Within HISS+SOC, VRu2Zn in Fm-3m (at 10 GPa) (remark: without LO-TO splitting) is found to have an ω$_{max}$(Γ) of 267 cm⁻¹.
thallium metaniobate (TlNbO$_3$) in R3m was studied in DFT-PBEsol (remark: without LO-TO splitting), where its ω$_{max}$(Γ) equals 569 cm⁻¹.
HgCaO$_2$ in P6$_3$/mmc was studied in DFT (LDA) (remark: without LO-TO splitting), where its ω$_{max}$(Γ) equals 750 cm⁻¹.
Within DFT-PBEsol, Ga$_2$Zn$_3$Se$_6$ in R3 (+2% [0001] uniaxial strain, lateral dimensions fixed) (remark: without LO-TO splitting) is found to have an ω$_{max}$(Γ) of 245 cm⁻¹.
Within DFT-PBEsol, Ga$_2$NAs in P3m1 ((11$\bar{2}$0) biaxial strain, ε = +1.5%) (remark: without LO-TO splitting) is found to have an ω$_{max}$(Γ) of 590 cm⁻¹.
Ti2PdAu3 in P4mm (on the lattice of Zr2PdAu3) was studied in DFT-r2SCAN (remark: without LO-TO splitting), where its ω$_{max}$(Γ) equals 211 cm⁻¹.
Within r2SCAN+D3(BJ)-ATM, zinc orthosilicate (Zn$_2$SiO$_4$) in I$\bar{4}$2d (external pressure of 6 GPa) (remark: without LO-TO splitting) is found to have an ω$_{max}$(Γ) of 965 cm⁻¹.
Within PET-MAD-S 1.6 (machine-learned potential), Sn$_2$Rh in Fm$\bar{3}$m ((001) biaxial strain, ε = -2%) (remark: without LO-TO splitting) is found to have an ω$_{max}$(Γ) of 173 cm⁻¹.
CdScCsF$_6$ in P312 was studied in optB88-vdW (remark: without LO-TO splitting), where its ω$_{max}$(Γ) equals 482 cm⁻¹.
Within DFT-r2SCAN, GdKTe$_2$ in R$\bar{3}$m (uniaxial strain ∥ [0001]: +1.6%) (remark: without LO-TO splitting) is found to have an ω$_{max}$(Γ) of 148 cm⁻¹.
ordered LiIn$_{0.5}$Ga$_{0.5}$O$_2$ in I$\bar{4}$ (external pressure of 3 GPa) was studied in DFT-r2SCAN (remark: without LO-TO splitting), where its ω$_{max}$(Γ) equals 674 cm⁻¹.
YKS$_2$ in R$\bar{3}$m ((11$\bar{2}$0) biaxial strain, ε = +2%) was studied in DFT-PBEsol (remark: without LO-TO splitting), where its ω$_{max}$(Γ) equals 264 cm⁻¹.
BiAu$_4$Sr$_4$Sb$_3$ in P$\bar{4}$3m was studied in DFT-PBEsol (remark: without LO-TO splitting), where its ω$_{max}$(Γ) equals 153 cm⁻¹.
Within DFT-r2SCAN, Cs2CaCd2Se4 in C2/m (-1% biaxial strain in the (010) plane) (remark: without LO-TO splitting) is found to have an ω$_{max}$(Γ) of 214 cm⁻¹.
Pt3Zn in I4/mmm was studied in PET-OMAD-S (machine-learned potential) (remark: without LO-TO splitting), where its ω$_{max}$(Γ) equals 191 cm⁻¹.
Li4 P1 Rb2 Sb1 in Pmm2, no. 25 was studied in PBEsol+D4 (remark: without LO-TO splitting), where its ω$_{max}$(Γ) equals 456 cm⁻¹.
CdPdF$_6$ in R$\bar{3}$ was studied in PET-OMAD-S (machine-learned potential) (remark: without LO-TO splitting), where its ω$_{max}$(Γ) equals 574 cm⁻¹.
IrRuTiMg in F$\bar{4}$3m ((111) biaxial strain, ε = +1%) was studied in DFT-r2SCAN (remark: without LO-TO splitting), where its ω$_{max}$(Γ) equals 350 cm⁻¹.
HgSbO$_2$I in P2$_1$/m was studied in DFT-r2SCAN (remark: without LO-TO splitting), where its ω$_{max}$(Γ) equals 590 cm⁻¹.
Within DFT-r2SCAN, Zn$_4$SnSe$_5$ in Imm2 ((001) biaxial strain, ε = +1%) (remark: without LO-TO splitting) is found to have an ω$_{max}$(Γ) of 222 cm⁻¹.
Within B3LYP, NaVI3 in P63/mmc (remark: not the ground state; without LO-TO splitting) is found to have an ω$_{max}$(Γ) of 216 cm⁻¹.
CaN6 in Fddd was studied in DFT-r2SCAN (remark: without LO-TO splitting), where its ω$_{max}$(Γ) equals 2190 cm⁻¹.
α-magnesium dichloride (shear strain of +3.6% between the [1$\bar{1}$00] and [11$\bar{2}$0] directions) was studied in r2SCAN+D3(BJ) (remark: without LO-TO splitting), where its ω$_{max}$(Γ) equals 353 cm⁻¹.
SiSn in I212121 was studied in DFT-r2SCAN (remark: without LO-TO splitting), where its ω$_{max}$(Γ) equals 439 cm⁻¹.